[r2SCAN with HSE06 band edges] Ba2GeO4 in P21/c, Cl on O's site, site 4e at 0.3 0.51 0.07, in the growth that favours it most: formation energy E_f of the defect with charge +1 for a Fermi level at the top of the valence band = -1.23 eV
[r2SCAN + SOC] Sc3Co in No. 63: magnetic anisotropy constant K = 0.049 MJ/m³, E_MCA = 0.025 meV per magnetic atom
[r2SCAN + SOC] CrMnPt2 in No. 47: magnetic anisotropy constant K = 0.42 MJ/m³, E_MCA = 0.076 meV per magnetic atom
[r2SCAN+rVV10] Ge4Sb2Te7 in No. 166: principal component of the electric field gradient at the antimony site = 0.74 ×10²¹ V/m², EFG asymmetry parameter η at the Sb site = 0.00, magnitude of e²qQ/h at the Sb site = 9.78 MHz, highest nuclear quadrupole resonance frequency of antimony = 2.93 MHz
[DFT (r2SCAN)] Rh2IrZn5 in I4/mmm, 193Ir Mössbauer spectrum: Ir quadrupole splitting = 2.86 mm/s, principal component of the electric field gradient at the iridium site = 18.5 ×10²¹ V/m², EFG asymmetry parameter η at the Ir site = 0.00
[hybrid DFT (HSE06)] Cs8Br3Cl4 in No. 12: calculated band gap Eg = 0.6 eV
[r2SCAN + SOC] Co3B in No. 63: orbital moment μL of B for b-axis magnetisation = -0.002 μB, orbital moment μL of B for spins parallel to the a axis = -0.001 μB
[DFT (r2SCAN)] La2PtZn3 in No. 25: principal component of the electric field gradient at the platinum site = 40.1 ×10²¹ V/m², EFG asymmetry parameter η at the Pt site = 0.12
[r2SCAN + SOC] Cr2Ni6Rh in No. 69: magnetic anisotropy constant K = 0.039 MJ/m³, E_MCA = 0.0042 meV per magnetic atom
[r2SCAN + SOC] RaAc2MnS5 in No. 140: Mn orbital moment for magnetization along the c axis = 0.007 μB, orbital moment μL of Mn for spins parallel to the a axis = 0.008 μB
[DFT (r2SCAN)] Mg2IrPd in No. 123, 193Ir Mössbauer spectroscopy: Ir quadrupole splitting = 1.06 mm/s, principal component of the electric field gradient at the iridium site = 6.89 ×10²¹ V/m², EFG asymmetry parameter η at the Ir site = 0.00
[DFT (r2SCAN)] PtAu2Sn4 in No. 12, 197Au Mössbauer spectroscopy: Au quadrupole splitting = -1.22 mm/s, principal component of the electric field gradient at the gold site = -11.3 ×10²¹ V/m², EFG asymmetry parameter η at the Au site = 0.31
[r2SCAN + SOC] Ca3Ni7Pd2 in No. 166: orbital moment μL of Pd for spins parallel to the a axis = 0.011 μB
[r2SCAN+rVV10] Ni2IrTe6 in No. 12: principal component of the electric field gradient at the iridium site = 10.6 ×10²¹ V/m², EFG asymmetry parameter η at the Ir site = 0.36, magnitude of e²qQ/h at the Ir site = 208 MHz, highest nuclear quadrupole resonance frequency of iridium = 106 MHz
[DFT (r2SCAN)] Sc5Mg2Fe2 in No. 64: mean spins by Hirshfeld partitioning (Fe) = 1.93 μB
[HSE06 + SOC] ordered Hf0.5Zr0.5S3 in No. 6: thermopower of the undoped material at 900 K assuming DOS-proportional scattering = -857 uV/K
[DFT (r2SCAN)] Y3Ir2Si4 in C2/m: principal component of the electric field gradient at the iridium site = 16.4 ×10²¹ V/m², EFG asymmetry parameter η at the Ir site = 0.65, magnitude of e²qQ/h at the Ir site = 324 MHz, highest nuclear quadrupole resonance frequency of iridium = 173 MHz
[r2SCAN + SOC] CoNi5Pt6 in Immm: orbital moment μL of Co for b-axis magnetisation = 0.071 μB, Co orbital moment for magnetization along the c axis = 0.078 μB
[DFT (r2SCAN)] Fe2Pd2Au in C2/m: EFG asymmetry parameter η at the Pd site = 0.13
[r2SCAN + SOC] Fe2Pt9In in No. 123: magnetic anisotropy constant K = -0.43 MJ/m³, E_MCA = -0.24 meV per magnetic atom
[DFT (r2SCAN)] Ag2AuSiS4 in No. 121: principal component of the electric field gradient at the gold site = 10.9 ×10²¹ V/m², EFG asymmetry parameter η at the Au site = 0.00, magnitude of e²qQ/h at the Au site = 144 MHz, highest nuclear quadrupole resonance frequency of gold = 72.2 MHz
[DFT (r2SCAN)] Sc8Ni2Zn in C2/m: C35 = -1.2 GPa
[r2SCAN with HSE06 band edges] Ba3W2O9 in No. 167, O monovacancy (V_O), site 18e at 0.85 0 0.25, in the growth that favours it most (remark: further charges may be stable): E_form (EF at midgap) = -0.23 eV
[DFT (r2SCAN)] Zr3Pt2AuAl3 in No. 189: principal component of the electric field gradient at the gold site = -8.89 ×10²¹ V/m², EFG asymmetry parameter η at the Au site = 0.00, magnitude of e²qQ/h at the Au site = 118 MHz, highest nuclear quadrupole resonance frequency of gold = 58.8 MHz